We ran r²SCAN on hexagonal Be$_{2}$C$_{2}$Cr in P6$_{3}$/mmc (NM calculation) and found that its elastic shear modulus is 218 GPa and its E is 512 GPa. When rhombohedral Cl$_{2}$Ge$_{2}$H$_{3}$ in R3 is calculated with r2SCAN+D4, the mass density is 2.58 g cm⁻³ and the E$_{compound}$ − E$_{competing}$ phases is 75 meV/atom. We ran r2SCAN+U on CsKVF7 in Pmmn and found that its calculated band gap is 2.7 eV. When cubic AlF$_{6}$KTl$_{2}$ in Fm$\bar{3}$m is calculated with PBE, the formation energy from the elements is -2.7 eV/atom. When monoclinic GaO$_{6}$RbRu$_{2}$ in P2$_{1}$/m is calculated with r2SCAN+rVV10, the magnetic moment per atom is 0.2 μ_B/atom. When monoclinic InNa$_{3}$O$_{8}$V$_{2}$ in C2/m is calculated with r²SCAN, the magnetic moment per atom is 0.0 μ_B/atom. When cubic HfMg$_{2}$O$_{4}$ in Fd$\bar{3}$m is calculated with r²SCAN, the V/N is 11 Å³ per atom. We ran r²SCAN on monoclinic Cu$_{3}$FeO$_{8}$Pd in Cm and found that its largest atomic magnetic moment is 2.10 Bohr magnetons, its net magnetization is 0.00 T and its lowest energy among non-FM spin configurations, referenced to FM is -37 meV per magnetic atom. We ran r2SCAN+U on monoclinic FFr$_{4}$MnO$_{4}$ in P2$_{1}$/m and found that its V/N is 29 Å³ per atom. When cubic Cl$_{4}$Cs in Pm$\bar{3}$m is calculated with r²SCAN, the magnetic moment per atom is 0.0 μ_B/atom. When Fe2MnAl in I4/mmm is calculated with r²SCAN, the absolute value of the spin polarization at E$_{F}$ is 0.0 %. When trigonal ClTi$_{2}$ in P$\bar{3}$m1 is calculated with rev-vdW-DF2, the V/N is 18 Å³ per atom. We ran r²SCAN on rhombohedral FeF$_{3}$ (iron trifluoride) in R32 and found that its magnetic moment per atom is 0.0 μ_B/atom. When triclinic Lu$_{6}$O$_{11}$Sr$_{2}$ in P1 is calculated with HSE06, the calculated band gap is 5.3 eV. We ran r2SCAN+U on monoclinic ClCo$_{4}$O$_{9}$P$_{2}$ in C2 and found that its magnetic moment per atom is 0.1 μ_B/atom. We ran r²SCAN on orthorhombic MgSiYb in Pnma and found that its elastic shear modulus is 44.3 GPa and its E is 106 GPa. When triclinic FeKO$_{6}$Si$_{2}$ in P1 is calculated with r2SCAN+U, the formation energy from the elements is -2.6 eV/atom. We ran r²SCAN on orthorhombic CeCuRu in Pnma and found that its mass density is 9.45 g cm⁻³, its E$_{coh}$ is 4.95 eV/atom and its N(E$_{F}$) is 0.541 per eV per atom. We ran r2SCAN+rVV10 on orthorhombic CuMgS$_{3}$Y in Cmcm and found that its formation energy from the elements is -1.6 eV/atom. When orthorhombic O$_{4}$Pb$_{5}$S in Pmmn is calculated with r2SCAN+rVV10, the formation energy from the elements is -1.1 eV/atom. When hexagonal BeZnZr in P6$_{3}$mc is calculated with r²SCAN, the V/N is 15 Å³ per atom. When triclinic Li$_{2}$MnNiO$_{4}$ in P1 is calculated with r2SCAN+U, the magnetic moment per atom is 0.4 μ_B/atom. We ran r²SCAN on orthorhombic MnO$_{4}$Ra$_{2}$ in Fmm2 and found that its mass density is 8.48 g cm⁻³, its E$_{compound}$ − E$_{competing}$ phases is 49 meV/atom and its E$_{coh}$ is 5.01 eV/atom. When iodide of Millon's base (Hg$_{2}$IN) is calculated with r2SCAN+D4, the mass density is 7.95 g cm⁻³ and the E$_{compound}$ − E$_{competing}$ phases is 377 meV/atom. When rhombohedral MgCN$_{2}$ (magnesium carbodiimide) in R$\bar{3}$m (NM calculation) is calculated with r2SCAN+rVV10, the V/N is 11 Å³ per atom. We ran r²SCAN on Be4CoS5 in I-4 and found that its magnetic moment per atom is 0.0 μ_B/atom. We ran r²SCAN on hexagonal AlILa$_{2}$Ni in P6$_{3}$/mmc (NM calculation) and found that its mass density is 5.71 g cm⁻³ and its E$_{coh}$ is 4.37 eV/atom. We ran r2SCAN+U on triclinic Mn$_{6}$Ni$_{5}$O$_{23}$Rb$_{6}$ in P1 and found that its V/N is 13 Å³ per atom. When orthorhombic VOF$_{2}$ (vanadyl difluoride) in Fdd2 is calculated with r²SCAN, the calculated band gap is 1.4 eV. We ran r2SCAN+rVV10 with independent particles and HSE06's gap, where absorption reaches 1 per μm on rhombohedral lead zirconium oxide in R3c (gap: HSE06, wavelength: 589, thickness: 500) and found that its absorption onset (α = 1 μm⁻¹) is 4.07 eV. When rhombohedral C$_{3}$N in R$\bar{3}$m is calculated with HSE06, the calculated band gap is 0.2 eV. We ran r2SCAN+U on monoclinic F$_{7}$FePb in C2/m and found that its calculated E$_{g}$^dir is 2.42 eV.